DFT results

1. double perovskite barium magnesium tungstate, neutral native Mg interstitial, 30-atom cell: DFT-PBE (remark: doubtful) cell spin magnetic moment 0.000 μ_B, maximum atom-resolved spin moment 0.000 μ_B
2. Cs2HfCl6 (Fm-3m), neutral Hf vacancy, 36-atom cell: DFT-PBEsol cell spin magnetic moment 4 μ_B
3. orthorhombic ordered Sn0.25Si0.75 (Pmn21), neutral Sn vacancy, 32-atom cell: DFT-PBEsol (remark: doubtful) cell spin magnetic moment 0.405 μ_B, maximum atom-resolved spin moment 0.089 μ_B
4. hexagonal KHgAs (P63/mmc), Ga substitutional on Hg, 1 in 8: RPBE (remark: doubtful) cell spin magnetic moment 0.451 μ_B, maximum atom-resolved spin moment 0.052 μ_B
5. trigonal Sn2SiGe3 (P3m1), neutral Sn vacancy (site 1 of 4), 36-atom cell: DFT-PBE (remark: doubtful) cell spin magnetic moment 0.206 μ_B, maximum atom-resolved spin moment 0.018 μ_B
6. trigonal ordered Ga0.25Al0.75N (P3m1), C substitutional on N (site 1 of 4), 1 in 16: revPBE (remark: doubtful) cell spin magnetic moment 0.375 μ_B, maximum atom-resolved spin moment 0.077 μ_B
7. zinc-blende indium(III) arsenide (F-43m), neutral In vacancy, 32-atom cell: DFT-PBE (remark: doubtful: the moment doesn't fit the electron count, so bands are partly filled on this k-mesh) cell spin magnetic moment 1.692 μ_B, maximum atom-resolved spin moment 0.101 μ_B
8. trigonal ordered WSe1.5Te0.5 (P3m1), P substitutional on Te, 1 in 4: DFT-PBEsol (remark: doubtful: the moment doesn't fit the electron count, so bands are partly filled on this k-mesh) cell spin magnetic moment 0.661 μ_B, maximum atom-resolved spin moment 0.136 μ_B
9. orthorhombic ordered Si0.5Ge0.5O2 (Cmmm), neutral Ge vacancy, under -2.25% of biaxial strain in the (001) plane ({001} on the underlying tetragonal axes), 24-atom cell: rSCAN (remark: doubtful) cell spin magnetic moment 3.982 μ_B, maximum atom-resolved spin moment 0.462 μ_B
10. rhombohedral nickel monoxide (NiO) (R-3m), Sb substitutional on Ni, 1 in 14: DFT-PBEsol (remark: doubtful: the moment doesn't fit the electron count, so bands are partly filled on this k-mesh) cell spin magnetic moment 1.301 μ_B, maximum atom-resolved spin moment 1.258 μ_B
11. tetragonal CdMgZn2Se4 (P-42m), neutral Mg vacancy, 32-atom cell: DFT-PBE (remark: doubtful: the moment doesn't fit the electron count, so bands are partly filled on this k-mesh) cell spin magnetic moment 0.886 μ_B, maximum atom-resolved spin moment 0.100 μ_B
12. rhombohedral barium titanium oxide, N substitutional on O, 8.33% N: DFT-PBE cell spin magnetic moment 1 μ_B, maximum atom-resolved spin moment 0.470 μ_B
13. tetragonal ZFO (ZnFe2O4) (I41/amd), Ni substitutional on Fe, 1 in 8: DFT-PBE (remark: doubtful: the moment doesn't fit the electron count, so bands are partly filled on this k-mesh) cell spin magnetic moment 5.573 μ_B, maximum atom-resolved spin moment 3.773 μ_B
14. MoSe2, V substituting for Mo in a sheet, 25% V: DFT-PBE (remark: doubtful: the moment doesn't fit the electron count, so bands are partly filled on this k-mesh) cell spin magnetic moment 0.523 μ_B, maximum atom-resolved spin moment 0.277 μ_B
15. tetragonal iridium dioxide (IrO2) (P42/mnm), Fe substitutional on Ir, 1 in 8: DFT (r2SCAN) (remark: doubtful) cell spin magnetic moment 3.369 μ_B, maximum atom-resolved spin moment 3.757 μ_B
16. orthorhombic TaNbO5 (Pmm2), Sn substitutional on Ta (5-fold site), 1 in 4: DFT-PBE (remark: doubtful) cell spin magnetic moment 0.179 μ_B, maximum atom-resolved spin moment 0.018 μ_B